monoclinic NaPb2PuCl8 [No. 10] | r2SCAN+U | occupation n_3p per Cl atom 5.5 | normalized first moment of the occupied Cl 3p projected density of states about the VBM -2.51 eV